(021) twin boundary in the C54 phase of TiSi₂, axes labelled so that a < b < c by r²SCAN (remark: not checked against measurements) -> grain boundary energy (γgb) 1.29 J/m^2, interfacial excess volume per unit area 0.16 Å
bare monoclinic HfO2(-111), C atom (in C9H17HfN2; bonded to 3 H and N; one of 4 alike) of the adsorbed product of the step HfCp(NMe2)3 → Hf(C5H5)(NMe2)2* + NMe2*, coverage 0.76 per nm² by PBEsol ΔSCF on r2SCAN+rVV10 geometries (remark: not checked against measurements; the product may have lower forms) -> C 1s core-level shift (CLS) from the C site with 3 H and one N as bonded neighbors in gas-phase Hf(C5H5)(NMe2)3 -0.01 eV
reaction Ta((CH3)3CN)(N(CH3)2)3(NH2)* → Ta((CH3)3CN)(N(CH3)2)2(NH2)* + N(CH3)2* on N-terminated ε-TaN(10-11) by harmonic transition-state theory on optB88-vdW//rev-vdW-DF2 (remark: the same calculation in rev-vdW-DF2 missed its lab check on barriers) -> log10 k_fwd (s⁻¹) at 200 °C 6.1, log10 k_fwd (s⁻¹) at 300 °C 7.1, log10 k_fwd (s⁻¹) at 400 °C 7.8, log10 of the site-normalized backward rate constant in s⁻¹ at unit coverages, 300 °C -5.3
the aqueous cleavage of the Si-H bond of SiF3-H by OH⁻, 3 further explicit waters, etchant at 1 mol/L, associative path by ωB97M-V/SMD//B3LYP-D4 (remark: this method missed its lab check) -> electronic energy ΔE of the prereaction complex referenced to the free reactants -18.7 kJ mol⁻¹, electronic energy of the adduct intermediate relative to the separated reactants -146.3 kJ mol⁻¹, electronic energy of the second transition state relative to the separated reactants (Si-O forms, Si-H breaks and 3 H transfers) -49.1 kJ/mol, ΔE_elec of the product complex vs. separated reactants -213.5 kJ mol⁻¹
gaseous PH2(NCO), name: (isocyanato)phosphine by r2SCAN-D4//ωB97X-D3(BJ) (remark: not checked against measurements) -> vertical ionisation energy (VIE) 9.65 eV, adiabatic IP 9.11 eV, adiabatic electron affinity (optimised anion fragmented but still loosely held together) 0.39 eV, VDE of the anionic complex of weakly interacting fragments 2.67 eV
Ni3Si (Pm-3m), Si on Ni's site paired with one Ni vacancy by r²SCAN (remark: not checked against measurements; uses lower magnetic states in which it wasn't relaxed) -> activation volume for migration 1.4 Å3, harmonic transition state theory (hTST) attempt frequency 25 THz, magnitude of the imaginary frequency at the saddle point 4.6 THz
4H-CSi (P6₃mc, #186), Cᵢ-Si_C associate, polytype 4H, defect charge 0, local symmetry C1 by r²SCAN -> d(C–C) at the defect 1.476 Å, net spin magnetic moment 0 μB
amorphous Ga2O3, O atom (bonded to 3 Ga; 3.55 Å from the defect) (the lower in coupling of 2 such) at interstitial H (charge +1; as a hydroxyl; nearest metals Ga at 2.4 Å, Ga at 2.5 Å, Ga at 2.6 Å, Ga at 2.6 Å and Ga at 2.7 Å) by r²SCAN (remark: such values missed their lab check; a learned potential made the glass) -> electric quadrupole coupling constant C_Q of the O-17 nucleus 5.59 MHz, EFG asymmetry parameter η 0.37
amorphous InGaZnO4, Zn atom (bonded to 5 O; 3.52 Å from the defect) at interstitial H (charge -1; as H on metal; nearest metals Zn at 1.7 Å, In at 1.8 Å, Ga at 2.9 Å, Zn at 3.0 Å and In at 3.2 Å) by r²SCAN (remark: such values missed their lab check; a learned potential made the glass; usually not the lowest form at this charge; includes a lasting rearrangement of the glass) -> ⁶⁷Zn quadrupole coupling constant (C_Q) 12.3 MHz, EFG asymmetry parameter η 0.58
SiCl₄ adsorbed on silicon (100)-(2×1) with one NH₂ and one H on every dimer, the NH₂ groups lined up on the same side of the row, not dissociated, surface concentration 0.85E14 cm-2 by rev-vdW-DF2//r2SCAN+rVV10 (remark: not checked against measurements) -> adsorption energy E_ads (negative = exothermic) -0.38 eV
bare Ru(0001), surface Ru atom (bonded to 9 Ru, and to N of the adsorbate; level with the adsorbate-free surface's top heavy atom; one of 3 alike) beside the adsorbed product of the step N2H4 → NHNH2* + H* (N2H4 dissociates at a bond to H), coverage 0.99 per nm² by r2SCAN ΔSCF on r2SCAN+rVV10 geometries (remark: the product may have lower forms) -> Ru 3d5/2 core-electron binding energy (CEBE) from EF on a scale anchored to one measured line 279.82 eV, XPS chemical shift of Ru 3d5/2 from the substrate component -0.18 eV, Ru 3d5/2 CLS in the initial-state approximation, relative to the substrate peak -0.12 eV, final-state relaxation term in BE(Ru 3d5/2) − BE(substrate Ru 3d5/2) -0.06 eV
Al2Ca (Fd-3m), interstitial Al, in an open site, not as a dumbbell, lowest such form found by r2SCAN + dilute-defect thermodynamics (remark: not checked against measurements) -> apparent activation energy of defect formation at 300 °C in the perfectly stoichiometric compound 3.02 eV, effective formation energy at 300 °C with 0.2 at.% excess Al 2.57 eV, effective formation energy at 300 °C with 0.2 at.% excess Ca 3.68 eV
GaN (P6₃mc, #186), substitutional Te on the N site at the (101̄0) IDB*, q = +1 by HSE06 on r2SCAN geometries (remark: not checked against measurements) -> E_seg at the site nearest the fault plane, negative for binding 0.150 eV, E_seg at the most stable site near the fault, negative for binding -0.102 eV
Gd-substituted Pbca ZrO₂ (antipolar orthorhombic), Gd/(all cations) = 6.25%, compensating O vacancy site fraction = 1.56%, Zr₃₀Gd₂O₆₃ SQS supercell, one configuration, matched to the polar phase's (111) plane at -3% biaxial strain, own lowest-energy orientation by r2SCAN+rVV10 (remark: not checked against measurements) -> shortest pseudocubic lattice parameter 5.016 Å, length of the middle pseudocubic axis 5.075 Å, largest pseudocubic lattice parameter 5.218 Å
a free-standing (111) film of 5 cation layers cut from polar orthorhombic (Pca21) Hf0.5Zr0.5O2, polar axis c, Hf and Zr in alternate planes, 1×2 cell, with 1 × (O²⁻ added on the positive face and O²⁻ taken off on the negative face) per 91 Å² cell by r2SCAN+rVV10 (remark: not checked against measurements) -> layer-averaged cation Bader charge (cation layer 1, numbered from the positive face of the polarisation) 2.63 e, layer-averaged cation Bader charge (cation layer 2, numbered from the positive face of the polarisation) 2.66 e, layer-averaged cation Bader charge (cation layer 3, numbered from the positive face of the polarisation) 2.67 e, layer-averaged cation Bader charge (cation layer 4, numbered from the positive face of the polarisation) 2.68 e, layer-averaged cation Bader charge (cation layer 5, numbered from the positive face of the polarisation) 2.64 e
solid Cu(C5H7O2)2, molecular crystal in the P21/c structure, primitive cell of 2 formula units by PBE0-D4//rev-vdW-DF2 (remark: the same calculation in rev-vdW-DF2 missed its lab check on differences between like compounds; melting and decomposition are ignored; this method overstates metal-organics' vapor pressures, on average over tenfold; a very soft mode may overstate the entropy and pressure) -> log10 VP (Pa, 25 °C) -3.9, log10 VP (Pa, 100 °C) 0.4, log10 VP (Pa, 150 °C) 2.4, log10 VP (Pa, 200 °C) 3.9, T_subl at p_sat = 1 Torr 416 K